Simulation summary

We ran r2SCAN + SOC on holes in tetragonal potassium tetrafluorobromate(III) [I4/mcm, tetragonal] (remark: The holes are so heavy that they may hop rather than move in bands, which the calculation assumes) and found that its Seebeck coefficient at 600 K (doping 1e+18 per cm³) is 852 μV/K, its Seebeck coefficient at 600 K (doping 1e+19 per cm³) is 653 μV/K, its Seebeck coefficient at 600 K (doping 1e+20 per cm³) is 455 μV/K and its Seebeck coefficient at 600 K (doping 1e+21 per cm³) is 252 μV/K.
We ran HSE06 + SOC on holes in trirutile-type magnesium tantalate and found that its Seebeck coefficient at 600 K (doping 1e+18 per cm³) is 663 μV/K, its Seebeck coefficient at 600 K (doping 1e+19 per cm³) is 465 μV/K, its Seebeck coefficient at 600 K (doping 1e+20 per cm³) is 270 μV/K and its Seebeck coefficient at 600 K (doping 1e+21 per cm³) is 102 μV/K.
We ran r2SCAN + SOC on holes in trigonal Sn3SeS2 [P-3m1, trigonal] (remark: The undoped crystal's own electrons and holes change the coefficient by 10 μV/K or more up to 10¹⁹ per cm³ at 300 K, up to 10²⁰ at 600 K and up to 10²⁰ at 900 K, and the second set's often at heavier doping and lower temperature too. Those values, of which some even have their sign reversed, hang on the gap, and on giving electrons and holes the same relaxation time. r2SCAN usually makes a gap too narrow. HSE06 gives these bands a gap of 0.17 eV) and found that its Seebeck coefficient at 600 K (doping 1e+18 per cm³) is -26 μV/K, its Seebeck coefficient at 600 K (doping 1e+19 per cm³) is 45 μV/K, its Seebeck coefficient at 600 K (doping 1e+20 per cm³) is 148 μV/K and its Seebeck coefficient at 600 K (doping 1e+21 per cm³) is 73 μV/K.
We ran HSE06 + SOC on holes in monoclinic Sr2ZnSbP [P2_1/m, monoclinic] and found that its Seebeck coefficient at 600 K (doping 1e+18 per cm³) is 448 μV/K, its Seebeck coefficient at 600 K (doping 1e+19 per cm³) is 256 μV/K and its Seebeck coefficient at 600 K (doping 1e+20 per cm³) is 101 μV/K.
When holes in orthorhombic sulfate of potash is calculated with r2SCAN + SOC (remark: The holes are so heavy that they may hop rather than move in bands, which the calculation assumes), the Seebeck coefficient at 600 K (doping 1e+18 per cm³) is 843 μV/K, the Seebeck coefficient at 600 K (doping 1e+19 per cm³) is 644 μV/K, the Seebeck coefficient at 600 K (doping 1e+20 per cm³) is 446 μV/K and the Seebeck coefficient at 600 K (doping 1e+21 per cm³) is 252 μV/K.
We ran HSE06 + SOC on holes in Mg2SnO4 [Pbam] and found that its Seebeck coefficient at 600 K (doping 1e+18 per cm³) is 773 μV/K, its Seebeck coefficient at 600 K (doping 1e+19 per cm³) is 575 μV/K, its Seebeck coefficient at 600 K (doping 1e+20 per cm³) is 381 μV/K and its Seebeck coefficient at 600 K (doping 1e+21 per cm³) is 207 μV/K.
We ran r2SCAN + SOC on holes in triclinic lead orthosilicate [P-1, triclinic] and found that its Seebeck coefficient at 600 K (doping 1e+18 per cm³) is 667 μV/K, its Seebeck coefficient at 600 K (doping 1e+19 per cm³) is 469 μV/K, its Seebeck coefficient at 600 K (doping 1e+20 per cm³) is 273 μV/K and its Seebeck coefficient at 600 K (doping 1e+21 per cm³) is 89 μV/K.
When electrons in SrNb4O11 [P6322] is calculated with HSE06 + SOC, the Seebeck coefficient at 600 K (doping 1e+18 per cm³) is -777 μV/K, the Seebeck coefficient at 600 K (doping 1e+19 per cm³) is -579 μV/K, the Seebeck coefficient at 600 K (doping 1e+20 per cm³) is -382 μV/K and the Seebeck coefficient at 600 K (doping 1e+21 per cm³) is -191 μV/K.
When holes in LaMgCuP2 [P3m1] is calculated with HSE06 + SOC, the Seebeck coefficient at 600 K (doping 1e+18 per cm³) is 575 μV/K, the Seebeck coefficient at 600 K (doping 1e+19 per cm³) is 379 μV/K, the Seebeck coefficient at 600 K (doping 1e+20 per cm³) is 197 μV/K and the Seebeck coefficient at 600 K (doping 1e+21 per cm³) is 83 μV/K.
When electrons in monoclinic YGaO3 [C2/c, monoclinic] is calculated with r2SCAN + SOC, the Seebeck coefficient at 600 K (doping 1e+18 per cm³) is -475 μV/K, the Seebeck coefficient at 600 K (doping 1e+19 per cm³) is -280 μV/K and the Seebeck coefficient at 600 K (doping 1e+20 per cm³) is -111 μV/K.
We ran r2SCAN + SOC on electrons in SrAu2SnSe4 [I222] (remark: The undoped crystal's own electrons and holes change the coefficient by 10 μV/K or more up to 10¹⁸ per cm³ at 900 K, and the second set's often at heavier doping and lower temperature too. Those values hang on the gap, and on giving electrons and holes the same relaxation time. r2SCAN usually makes a gap too narrow. HSE06 gives these bands a gap of 1.28 eV) and found that its Seebeck coefficient at 600 K (doping 1e+18 per cm³) is -570 μV/K, its Seebeck coefficient at 600 K (doping 1e+19 per cm³) is -377 μV/K, its Seebeck coefficient at 600 K (doping 1e+20 per cm³) is -212 μV/K and its Seebeck coefficient at 600 K (doping 1e+21 per cm³) is -96 μV/K.
When electrons in orthorhombic strontium hydroxide [Pnma, orthorhombic] is calculated with r2SCAN + SOC, the Seebeck coefficient at 600 K (doping 1e+18 per cm³) is -487 μV/K, the Seebeck coefficient at 600 K (doping 1e+19 per cm³) is -291 μV/K and the Seebeck coefficient at 600 K (doping 1e+20 per cm³) is -119 μV/K.